Calculated properties

Calculations on gaseous Hf(NMe2)3(OEt) (name: tris(dimethylamido)(ethoxo)hafnium) with G0W0@ωB97X-D3(BJ)//ωB97X-D3(BJ) (remark: not checked against measurements) yield a binding energy of occupied level 19 (counted from the highest, with levels of like energy grouped) of 29.6 eV and a binding energy of occupied level 20 (counted from the highest, with levels of like energy grouped) of 39.3 eV.
Calculations on gaseous NiMe2 (name: dimethylnickel) with G0W0@ωB97X-D3(BJ)//ωB97X-D3(BJ) (remark: not checked against measurements; a ground state's spin is unsure) yield a binding energy of occupied level 19 (counted from the highest, with levels of like energy grouped) of 13.9 eV and a binding energy of occupied level 20 (counted from the highest, with levels of like energy grouped) of 21.5 eV.
Calculations on gaseous ZrCp(OH)2 (name: (cyclopentadienyl)dihydroxozirconium) with G0W0@ωB97X-D3(BJ)//ωB97X-D3(BJ) (remark: not checked against measurements) yield a binding energy of occupied level 19 (counted from the highest, with levels of like energy grouped) of 36.7 eV.
With G0W0@ωB97X-D3(BJ)//ωB97X-D3(BJ), we obtain for gaseous NbCl5(NHMe2) (name: pentachloro(dimethylamine)niobium) (remark: not checked against measurements) a binding energy of occupied level 19 (counted from the highest, with levels of like energy grouped) of 25.1 eV and a binding energy of occupied level 20 (counted from the highest, with levels of like energy grouped) of 29.7 eV.
Calculations on gaseous Ta(NtBu)(NEt2) (name: (tert-butylimido)(diethylamido)tantalum) with G0W0@ωB97X-D3(BJ)//ωB97X-D3(BJ) (remark: not checked against measurements) yield a binding energy of occupied level 19 (counted from the highest, with levels of like energy grouped) of 21.2 eV, a binding energy of occupied level 20 (counted from the highest, with levels of like energy grouped) of 22.1 eV, a binding energy of occupied level 21 (counted from the highest, with levels of like energy grouped) of 22.3 eV, a binding energy of occupied level 22 (counted from the highest, with levels of like energy grouped) of 23.1 eV, a binding energy of occupied level 23 (counted from the highest, with levels of like energy grouped) of 24.6 eV and a binding energy of occupied level 24 (counted from the highest, with levels of like energy grouped) of 26.2 eV.
With G0W0@ωB97X-D3(BJ)//ωB97X-D3(BJ), we obtain for gaseous InMe(Me-amd) (name: (N,N'-dimethylacetamidinato)(methyl)indium) (remark: not checked against measurements) a binding energy of occupied level 19 (counted from the highest, with levels of like energy grouped) of 22.6 eV, a binding energy of occupied level 20 (counted from the highest, with levels of like energy grouped) of 23.2 eV, a binding energy of occupied level 21 (counted from the highest, with levels of like energy grouped) of 23.3 eV, a binding energy of occupied level 22 (counted from the highest, with levels of like energy grouped) of 23.4 eV, a binding energy of occupied level 23 (counted from the highest, with levels of like energy grouped) of 23.7 eV and a binding energy of occupied level 24 (counted from the highest, with levels of like energy grouped) of 26.4 eV.